Compound & Symmetry & System & Functional & Remark & Result \\
\hline
BaCu2Se2 & Pnma & (010) surface, 8.3 Å film & HISS & doubtful: it includes the strain energy of another functional's geometry & E$_{surf}$ 0.5 J/m2 \\
MgPd3P & - & (010) film, about 8 Å thick (on the ordered crystal's own axes) & HISS+SOC & - & density of states N(E) averaged over approximately E$_{F}$ ± 0.2 eV 0.360 states/eV per atom \\
Ru5Pt & P-62m & neutral Ru vacancy (next to 3 Pt and 9 Ru), 36-atom cell, Ru-rich & r²SCAN & - & E$_{form}$ 2.4 eV \\
SrGeV2O8 & C2/m & (100) surface, 4.2 Å film & HSEsol & - & theoretical smallest direct gap 2.578 eV \\
WMoCu2Al8 & P312 & neutral B interstitial, 36-atom cell & HSE06 & - & density of states N(E) averaged over approximately E$_{F}$ ± 0.4 eV 0.369 states/eV per atom \\
Al$_{4}$GaInAs$_{6}$ & P3m1, #156 & neutral Ga vacancy defect ($\mathrm{Vac_{Ga}}$), supercell of 48 atoms & r²SCAN & - & average displacement of first-nearest-neighbor atoms away from the defect site -0.046 Å; maximum change in position of a host atom 0.074 Å \\
SnGeSe2 & P21/c & sheet, 2 layers & TM & - & ionization potential 4.7 eV \\
CrPd2Au6 & C2/m & (100) surface, 11.5 Å film & r²SCAN & not the ground state & density of states N(E) averaged over approximately E$_{F}$ ± 0.2 eV 0.419 states/eV per atom; spin polarisation in the vicinity of the Fermi level 31.97 %; highest spin magnetic moment among all atomic sites 3.774 μB \\
Al$_{5}$GaN$_{4}$P$_{2}$ & P3m1, #156 & neutral Al vacancy defect ($\mathrm{Vac_{Al}}$) (site 1 of 5), 36-site supercell, all Δμ = 0 relative to the elemental phases & r2SCAN+D3(BJ)-ATM & doubtful: it includes the strain energy of another functional's geometry & E$_{form}$ 4.8 eV \\
Al$_{5}$Ti & C2/m, #12 & (010) slab, slab thickness = 4.3 Å & r²SCAN & - & avg. NN distance r$_{NN}$ 2.691 Å; film thickness measured between the outermost atomic centers 2.657 Å; smallest interatomic separation 2.654 Å \\
Al$_{3}$Ni$_{3}$Co & Imm2, #44 & (100) slab, slab thickness = 6.6 Å & r²SCAN & - & theoretical VBM–CBM gap 0.0 eV \\
BaAuSbTe3 & P21/m & Bi substituting for Te (next to 1 Au and 2 Sb), 1 in 12 & HSE06 & - & theoretical highest occupied to lowest unoccupied eigenvalue gap 0.000 eV \\